First-principles data

| formula | space group | case | functional | remark | result |
|---|---|---|---|---|---|
| SiO$_2$(101) (α-cristobalite, 4.9 single silanols/nm²) | - | band of the O-H stretch of OH bonded to Ge (one mode per cell) at the reacting site after the step Ge-O-H* + HfCl4 → Ge-O-HfCl3* + HCl (earlier: GeCl4 binds at O-H and loses Cl as HCl, then H2O replaces the grafted group's Cl with OH, releasing HCl (three times)), cell covering 1.6 square nanometres | DFT-PBEsol | not checked against measurements; the product may have lower forms | per-cell infrared absorption intensity for light polarized normal to the surface 16 km/mol |
| GaN | - | niobium atom occupying a gallium lattice site, charge +1, spin 1/2, about C1 symmetry, nucleus: Ga with 4 N at 1.92 to 1.97 Å, 3.24 Å from the atom with the most spin | PBEsol on HSE06 geometries | the isotropic part lacks core polarization | gallium-69 contact hyperfine constant 120 MHz; anisotropic part (A∥ − a$_{iso}$)/2 of the ⁶⁹Ga hyperfine interaction 4.10 MHz |
| MgF2(110) | - | ligand transfer F* + B(CH3)3 → CH3* + BF(CH3)2, which hands CH3 to a top Mg atom (originally bonded to 5 F), 1.58 nm² cell | ωB97M-V//r2SCAN+rVV10 | not checked against measurements | adsorption energy of the reactant in the initial state, negative when bound -0.80 eV; ΔE from separated reactants to adsorbed products, prior to desorption 1.18 eV; ΔE$_r$ between separated reactants and separated products, surface in its lowest-lying structure found 1.89 eV |
| CdTe:Li (F-43m, N_Li = 2.3×10²⁰ cm⁻³, 1.56% of Cd sites) | - | charge-neutral periodic doping, cell fixed to the undoped r2SCAN+rVV10 lattice, dopant site symmetry -43m | DFT-r2SCAN | not checked against measurements | mean radius R$_1$ of the first coordination shell of Li 2.724 Å; displacement of the Li atom from its ideal lattice site 0.00 Å; mean radius R$_1$ of the replaced atom's first coordination shell in the dopant-free host 2.822 Å |
| MoO2(acac)2 adsorbed on Mo(110) precovered with 4.6 NH per nm² | - | 1.75 nm² cell, acac: acetylacetonate | rev-vdW-DF2 | - | Bader net charge Q$_{ads}$ -2.56 e; change in surface work function after adsorption -0.34 eV; highest harmonic vibrational frequency of the adsorbate 3098 cm⁻¹ |
| amorphous Si$_3$N$_4$ with NH$_2$ and NH surface densities of 4.3 and 4.3 nm⁻² | - | etch step (*N)2SiF2 + HF(g) → (*N)SiF3 + *NH (HF breaking the Si-N back bond; once the site has reacted with 1 HF), Si site with initial bond lengths Si-F 1.59, 1.60 Å and Si-N 1.72, 1.73 Å, breaking the 1.72 Å bond, 1.16 nm² cell | RPBE//r2SCAN+rVV10 | not checked against measurements; its edge-sharing tetrahedra may be unusually reactive; one patch of a glass that a learned potential made; one site of one small amorphous model; the surface is metastable, as it has a lower form | reaction energy ΔE$_r$ (product relative to isolated reactants) -0.64 eV |
| Ru | P63/mmc | solute Co on the (0001) surface, unreconstructed, with the A step (close-packed, with a square microfacet), on the vicinal (01-19) surface with terraces 10.5 Å wide on average, between A and B steps in turn, one Co per 8.1 Å of step, with Co attached to the step as an adatom | DFT-PBEsol | converged only to about 0.04 eV | work-function shift Δφ with respect to the clean surface -0.02 eV |
| ZnSe | - | aluminum atom occupying a zinc lattice site next to a lithium atom occupying a zinc lattice site, charge 0, Cs symmetry, local vibrational mode: the 3rd highest of 6, shared by the defect's Al and Li | DFT-r2SCAN | - | harmonic frequency 376 cm⁻¹; harmonic vibrational frequency (64-site supercell, single k-point) 383 cm⁻¹ |
| monoclinic HfO$_2$ | - | titanium atom occupying a hafnium lattice site next to nitrogen in an interstitial position, total magnetic moment 0 μB for q = +3 and 1 μB for q = +2, metastable configuration at q = +3 | DFT-r2SCAN | this method missed its lab check | (2+/3+) CTL above the VBM 0.54 eV; (2+/3+) CTL below the CBM 4.05 eV |
| baddeleyite (ZrO$_2$) | - | nitrogen atom occupying an oxygen lattice site next to an yttrium atom occupying a zirconium lattice site, charge -1, spin 1/2, on the O site with 4 Zr at a mean 2.21 Å, about C1 symmetry, nucleus: O with 3 Zr at 2.13 to 2.24 Å and 1 Y at 2.29 Å, 2.81 Å from the atom with the most spin | r2SCAN on HSE06 geometries | this charge is never the stable one | ¹⁷O quadrupole coupling constant 1.07 MHz; Voronoi spin population of the atom 0.023 electrons |
| (010) β-Ga$_2$O$_3$ hydroxylated to 5.8 bridging and 5.8 terminal OH/nm² | - | N atom (in H3N2; bonded to H and N, and to Ga of the surface; accepting an H bond from O) of the adsorbed product of the step OH* + N2H4 → NHNH2* + H2O, coverage 0.73 × 10¹⁴ cm⁻² | PBEsol ΔSCF on r2SCAN+rVV10 geometries | its lab check passed, but had no case like this; the product may have lower forms | N 1s core-level binding energy (CLBE, from the surface's pre-adsorption vacuum level, aligned to one measured peak) 403.76 eV |
| amorphous Ga-Zn mixed oxide with a molar Ga-to-Zn ratio of 2:1 | - | Zn atom (bonded to 4 O; 3.74 Å from the defect) at interstitial H (charge -1; as a hydroxyl; nearest metals Zn at 2.3 Å, Ga at 2.4 Å, Ga at 2.5 Å, Ga at 2.7 Å and Ga at 2.8 Å) | DFT-r2SCAN | such values missed their lab check; a learned potential made the glass; metals trap two of the electrons; includes a lasting rearrangement of the glass | ⁶⁷Zn NMR quadrupolar coupling parameter C_Q 21.2 MHz; quadrupolar asymmetry parameter η$_Q$ 0.85 |